GaAs, (As_{Ga} + N_{As}) complex, charge 0, C3v symmetry, local vibrational mode: the highest of 2, 2-fold degenerate
functional: RPBE at r2SCAN's lattice
harmonic vibrational frequency (64-site supercell, single k-point): 594 cm-1

AlN, (Be_{Al} + Si_{Al}) complex, in its lowest form at each charge
functional: DD-r2SCAN
remark: its two charges lie on unlike sites or axes; not checked against measurements
(0/+1) charge transition level above the VBM: 0.98 eV
pressure coefficient of the energy separation from the VBM up to the (+1/0) level: -17 meV/GPa
d[EC − ε(+1/0)]/dP: 61 meV/GPa

(0001)-oriented β-Si₃N₄ with 6.0 NH₂ and 6.0 NH surface species per nm², band of the Ru-N stretch of NH bonded to Ru and Si (mixed with the skeletal bend at Si bonded to four N; one mode per cell) at the reacting site after the step N-H* + Ru(EtCp)(dmpd) → N-Ru(EtCp)* + Hdmpd (dmpd = 2,4-dimethylpentadienyl), 1.5 nm² cell
functional: r2SCAN+rVV10
remark: such values missed their lab check in r2SCAN+rVV10; the product may have lower forms; less sure, as it couples to atoms that were held
ω_harm: 671 cm-1

P_Si + H near the Si₃N₄/Si(001) interface, 1.2 Å into the Si from interface 1
functional: HSE06 hybrid DFT
remark: one site in one model; this method missed its lab check
isotropic P3̄1 hyperfine coupling of the atom with the most spin at charge state +1: 369.4 MHz

Al2O3 on GaN(0001), N atom (bonded to 1 N at 1.26 Å and 2 Ga at 2.01 to 2.11 Å; 1.6 Å from the defect's centre; 4.6 Å into the GaN from the interface at the Ga face (0001) of GaN) at a Ga vacancy (charge +3; 6.1 Å into the GaN from the interface at the Ga face (0001) of GaN) in a stack
functional: PBEsol ΔSCF on HSE06 geometries
remark: atoms' shifts narrowly missed their lab check; one small model of the interface; the glass has partly ordered; atoms move off their sites
N 1s binding energy shift referenced to the average in the interior of defect-free GaN: 2.46 eV
initial-state N 1s CLS vs. the mean line of the defect-free GaN interior: 2.73 eV
ΔEB(N 1s), final-state component, referred to the average line inside the GaN in the defect-free structure: -0.27 eV

one adsorbed Ga atom on an Cu(110) substrate
functional: transition-state theory on r2SCAN+rVV10
remark: this method missed its lab check on barriers
site-to-site jump frequency per path along the easiest direction at 25 °C: 8.8e+07 s⁻¹
site-to-site jump frequency per path along the easiest direction at 100 °C: 6.8e+08 s⁻¹
site-to-site jump frequency per path along the easiest direction at 250 °C: 6.9e+09 s⁻¹
site-to-site jump frequency per path along the easiest direction at 400 °C: 2.5e+10 s⁻¹

α-quartz SiO2(10-10) with 7.6 vicinal silanols per nm², after replacing 7.6 OH per nm² by Cl, reaction OH(surface) + 1/2 Cl2(g) → Cl(surface) + 1/2 O2(g) + 1/2 H2(g), 1.31 nm² cell
functional: HSE06//r2SCAN+rVV10
remark: not checked against measurements
avg. reaction energy, zero to current coverage: 2.12 eV

alpha-Al₂O₃ (R3̄c, #167), Wᵢ, net spin 1 μB at charge +1 and 0 μB at charge 0
functional: HISS
remark: such barriers missed their lab check, and real ones can be far lower
classical activation energy for electron capture at charge +1, from the CC diagram: 0.36 eV
Marcus electron-capture barrier, q = +1: 0.34 eV

monoclinic HfO₂ (P2₁/c, #14), (S_{O} + W_{Hf}) complex, charge 0, spin 1, on the O site with 3 Hf at a mean 2.08 Å, about C1 symmetry, nucleus: Hf with 7 O at 2.04 to 2.25 Å, 3.34 Å from the atom with the most spin
functional: DD-PBE0 on HSE06 geometries
remark: hardly checked against measurements for such a metal; the isotropic part lacks core polarization
A_iso(¹⁷⁷Hf): 8.93 MHz
¹⁷⁷Hf anisotropic hyperfine parameter b (A∥ = a + 2b): -0.26 MHz

gas-phase protolysis Ti(CH3)2Cp2 + HCOOH → Ti(HCOO)(CH3)2Cp + CpH
functional: ωB97X-D3(BJ)
S(TS) − S(separated reactants) at 298 K and 1 bar on the singlet spin surface: -165.1 J/(mol K)
ZPE correction to the singlet barrier height measured from the isolated reactants: -14.6 kJ mol⁻¹

interstitial hydrogen in amorphous gallium zinc oxide (Ga:Zn = 5:1)
functional: r2SCAN meta-GGA
remark: a learned potential made the glass; the activation energy is too high, to judge by measurements
standard deviation over samples of the long-range migration barrier from the deepest site, charge +1: 0.26 eV

one H atom captured in an O vacancy in a-InGaSnO_x (In:Ga:Sn = 1:1:1), Fermi level at the conduction band minimum, against ½O2 and ½H2
functional: HSE06 (relaxed in HSE06)
remark: a learned potential made the glass; not checked against measurements; some of its traps are shallow in r2SCAN, and may ionise in a larger cell; at some sites another trap is over 1 eV lower
standard deviation of the defect formation energy across sites (q = -1): 0.55 eV

interstitial H in amorphous In-Ga-Zn oxide (In:Ga:Zn = 1:3:2), 168-atom sample no. 3
functional: r2SCAN + transition-state theory
remark: a learned potential made the glass; the activation energy is too high, to judge by measurements
base-10 logarithm of the defect diffusivity in cm²/s at 100 °C, Fermi energy at the conduction band edge, with trapping at charge -1: -22.9

uncharged 180° domain wall in an NbOI2-type monolayer of NbOClI (Cl above, I below), started within a pair of chains, two walls per 4 cells
functional: r2SCAN+rVV10
remark: not checked against measurements; the wall may be at a saddle, and functionals differ widely
domain-wall energy per unit length (negative when stripes are favoured): 0.36 meV/Å
DW thickness via the steepest gradient between neighboring rows: 3.1 Å
polar displacement ratio u_max/u0 (peak between walls over uniform layer): 1

thermal Ru ALD on Ru(101̄1) using a Ru(EtCp)2/O₂/H₂ pulse sequence, doses: 10 Pa for 2 s then 100 Pa for 10 s then 100 Pa for 10 s, with 5 s purges
functional: a mean-field microkinetic model on r2SCAN+rVV10//rev-vdW-DF2 (worse than guessing on published processes)
remark: this model missed its lab check; the model has no sink for the precursor's carbon, so any that stays limits growth; saturation is unsure, as dense layers rebuild the surface
T_min of the ALD window (scan range 50–400 °C): 200 °C

3C-SiC (F-43m), Be on Si's site, 3C polytype, charge -1, spin 1/2, about C3v symmetry, nucleus: Si with 4 C at 1.86 to 1.90 Å, 1.86 Å from the atom with the most spin, mean of 3 alike
functional: HSE06 hybrid DFT
remark: the isotropic part lacks core polarization
²⁹Si A-tensor principal component of least magnitude: 25.5 MHz
²⁹Si A-tensor principal component of second-largest magnitude: 26.1 MHz
²⁹Si HF tensor principal value Aii (largest in magnitude): 28.0 MHz